Simulation summary

| Formula | Symmetry | Case | Functional | Remark | Result |
|---|---|---|---|---|---|
| tetragonal HfNi2Si2 | I4/mmm, tetragonal | pressurized to 10 GPa | GGA-PBEsol | - | mean atomic volume 12.6 Å^3/atom |
| monoclinic Zn4Se2STe | Pm, monoclinic | - | rVV10 | - | conduction-band effective mass 0.30 m_0 |
| rhombohedral Sn3Si11 | R3m, rhombohedral | - | PET-OMAD-S (machine-learned potential) | - | stiffness matrix element C44 31.12 GPa; Poisson's ratio (Voigt–Reuss–Hill average) 0.286; calculated Vickers hardness (empirical relation) 5.449 GPa; longitudinal sound speed in the polycrystalline material 5.901 km/s; aggregate shear-wave velocity VS 3.228 km/s; elastic-constant Debye temperature TD 378.1 K |
| cubic SrAlF6 | Fm-3m, cubic | biaxially strained by +2.4% in the (001) plane | PET-MAD-S 1.6 (machine-learned potential) | - | strain energy 8.620 meV atom⁻¹; mean in-plane stress (negative in compression) 2.955 GPa |
| hexagonal AlB2 | P6/mmm, hexagonal | - | HSE06 hybrid DFT | - | frequency of the lowest Γ-point optical mode (negative values denote imaginary frequencies) 301.9 1/cm |
| orthorhombic Mo2RuCu | Cmmm, orthorhombic | - | GGA-PBEsol | - | intrinsic resistivity at 300 K 15.5 μΩ·cm |
| orthorhombic Sr4SSe3 | Pmmm, orthorhombic | - | MACE-MPA-0 (machine-learned potential) | - | ΔEf -2.09 eV/atom |
| tetragonal In2Al2AsBi3 | P-4m2, tetragonal | in the In2Al2AsSb3 lattice | DFT-LDA | - | calculated band gap 0.00 eV |
| rhombohedral YSc2AlN4 | R-3m, rhombohedral | pressurized to 9 GPa | PET-OMat-S (machine-learned potential) | - | frequency of the lowest Γ-point optical mode (negative values denote imaginary frequencies) 142.8 1/cm |
| monoclinic ScInAu2O6 | P2/m, monoclinic | - | r2SCAN meta-GGA | doubtful | static relative permittivity 15.0 |
| orthorhombic In5PAs3Sb | Imm2, orthorhombic | - | GGA-PBEsol | - | ΔEf -0.15 eV/atom |
| orthorhombic CsCa2TaO5 | Immm, orthorhombic | - | MACE-MPA-0 (machine-learned potential) | - | VRH shear modulus G 55.11 GPa; VRH Young's modulus 140.9 GPa; Poisson's ratio (Voigt–Reuss–Hill average) 0.279; longitudinal sound speed in the polycrystalline material 5.639 km/s; aggregate shear-wave velocity VS 3.123 km/s; elastic-constant Debye temperature TD 415.6 K |